First-principles data

According to DFT-PBEsol, the (010) surface of Li2ZrO3 in Cmmm (4.7 Å film) has an E_vac − E_CBM of 2.23 eV.
At the DFT-PBEsol level, a (100)-oriented film of Rh₂InSn (film thickness ~9 Å, {110}-oriented with respect to the parent cubic axes, Fe in place of the outermost In) shows an average nearest-neighbor distance of 2.631 angstrom, an out-of-plane distance between the outermost atoms of 6.812 angstrom and a nearest-neighbour distance from a substitution site to the rest of the slab of 2.598 angstrom.
According to DFT-PBEsol, a vanadium-for-aluminum substitution in RuAl₂ in #139 (1 of 18 replaced) has a substitutional energy of 1.52 eV.
According to HISS, the (110) surface of Zr3Te in P4/mmm (7.8 Å film) (remark: doubtful: it includes the strain energy of another functional's geometry) has a surface energy per unit area of 1.49 J/m^2.
According to DFT-r2SCAN, a neutral Sc-on-Pt antisite in Sc4Pt2AgZn in R-3m (32-atom cell) has a D(E) averaged from about 0.4 eV below to about 0.4 eV above EF of 0.710 states/eV per atom.
According to DFT-r2SCAN, the neutral La_Mg defect (14-fold site) in Mg₃La₄Ag in #123 (supercell size: 32 atoms) has a mean outward displacement of first-shell atoms from the defect site of 0.068 angstrom and a displacement d_max of the most displaced host atom of 0.164 angstrom.
At the LDA+SOC level, lacunar spinel V₄GeSe₈ shows a magnetization M of 0.14 μB/atom.
According to HSE06+D3(BJ), a free-standing 2D crystal of ZrNbTe₄ in #12 (2 monolayers) has a WF of 4.75 eV.
According to DFT-HSE06, Si₆C in #160 has a D(E) averaged from about 0.4 eV below to about 0.4 eV above EF of 0.028 states/eV per atom.
At the HISS level, In₂TeMoO₈ in #65 (remark: doubtful) shows a calculated VBM–CBM gap of 1.34 eV.
According to PET-OMat-S (machine-learned potential), the Sb_Nb defect in cubic Laves phase NbCo₂ (1 of 8 replaced) has a substitutional energy of 0.51 eV.
According to DFT-PBEsol, V substituting for Mn in MgMnAu2 in P4/mmm (1 in 8) (remark: doubtful) has a D(E) averaged from about 0.4 eV below to about 0.4 eV above EF of 0.517 states/eV per atom and a M_tot per cell of 30.72 μB.
At the MS2 level, GaAl3As2Sb2 in Cm shows a mh* (harmonic average over directions) of 0.202 mₑ.
At the DFT-r2SCAN level, Pb₂CdS₃ in #44 shows a conduction-band effective mass of 0.24 mₑ.
According to DFT-HSE06, YScAgCu in #216 has a calculated VBM–CBM gap of 0.00 eV.
At the DFT-PBEsol level, the neutral Ta_Na defect (4-fold site) in NaTaO₃ (sodium tantalate) in #63 (supercell size: 40 atoms) (remark: doubtful: the moment doesn't fit the electron count, so bands are partly filled on this k-mesh) shows a M_tot per cell of 1.483 μB and a highest spin magnetic moment among all atomic sites of 0.925 μB.
At the DFT-HSE06 level, the neutral Ga_Al defect (site 2 of 3) in ordered Sc₀.₁₂₅Ga₀.₅Al₀.₃₇₅N in #8 (supercell size: 32 atoms, reference: pure elements) shows an E_form of 1.87 eV.
According to DFT-r2SCAN, BaNiAuP (100) in #129 (7.7-Å-thick slab) has a D(E) averaged from about 0.2 eV below to about 0.2 eV above EF of 0.702 states/eV per atom.
At the SevenNet-l3i5 (machine-learned potential) level, SrGaP in #62 shows an enthalpy of formation of -0.82 eV per atom.
According to HSE12s, SrCa₂Zn₂Si₂ (11-20) in #166 (8.3-Å-thick slab) has a calculated VBM–CBM gap of 0.00 eV.
At the DFT-PBEsol level, the (101) surface of Zr4NiCu in P4/mcc (6.0 Å film) shows a surface energy per unit area of 1.92 J/m^2.
At the r²SCAN+D4 level, a neutral S vacancy (next to 4 Cd) in Cd3Zn3S2Se4 in P3m1 (48-atom cell, from the pure elements) shows an E_form of 3.06 eV.
At the SevenNet-l3i5 (machine-learned potential) level, the neutral V_Ge defect (4-fold site) in Y₂Ir₄GaGe₃ in #115 (supercell size: 30 atoms, reference: pure elements) shows an E_form of 2.03 eV.
At the PET-OMAD-S (machine-learned potential) level, Cs2CaCl2IBr in Cmcm shows an isotropic aggregate VS of 1.407 km/s and a ΘD (elastic) of 139.5 K.